Simulation summary

compound & space group & case & method & remark & result \\
\hline
Mg6Rh2Pd & P-3m1 & (10-10) surface, 7.8 Å film & PBEsol & - & near-Fermi-level density of states (DOS, window half-width ≈ 0.2 eV) 0.411 states/eV per atom \\
chalcopyrite silver aluminum telluride & - & Hg(Al) center, 1 in 8 & LDA & doubtful: it includes the strain energy of another functional's geometry & ΔE_sub 1.26 eV \\
AgC2N2H4S & P-1 & Zn(Ag) center, 1 in 6 & WC & - & net spin magnetic moment per cell 1 Bohr magnetons; largest local spin magnetic moment μ_spin 0.260 Bohr magnetons \\
Y2RuF2 & I4/mmm & - & BEEF-vdW & doubtful: it includes the strain energy of another functional's geometry & formation enthalpy -2.32 eV atom⁻¹ \\
AuSnBi & F-43m & neutral Au-on-Sn antisite, 24-atom cell, from the pure elements & SevenNet-l3i5 (machine-learned potential) & - & formation energy -0.01 eV \\
(0001) Y2Pd6B surface & R-3m & 4.6 Å film & PBEsol & - & surface energy 1.40 J/m² \\
BaSrTi2O6 & P4mm & - & PBEsol & - & average volume per atom 12.2 Å^3/atom \\
PtCu2 & I41/amd & (001) surface, 11.1 Å film & HSE12s & doubtful & work function Φ 5.25 eV \\
AlPSiS & P3m1 & - & LDA & - & lowest ω_opt(Γ) (< 0 if imaginary) 90.53 cm⁻¹ \\
Zr3Mn3Ir3SiGe2 & Imm2 & - & r²SCAN & - & hole eff. mass (directional harmonic avg.) 0.338 mₑ; excess enthalpy over a mechanical mixture of F-43m ZrMnIrGe and F-43m ZrMnIrSi -0.888 meV/atom \\
Ag4Sn2Se5 & C2/m & Ga(Sn) center, 1 in 6 & HSE06 & - & near-Fermi-level density of states (DOS, window half-width ≈ 0.4 eV) 0.356 states/eV per atom \\
AgHg2GaSe4 & I-42m & - & TASK & - & theoretical VBM–CBM gap 0.58 eV \\